First-principles data

We ran WC on Mo2S3Te [P-3m1] (P3m1 order with 5% unlike pairs) (remark: doubtful: it includes the strain energy of another functional's geometry) and found that its energy relative to the P3m1 order with 14% unlike pairs is 5.053 meV/atom.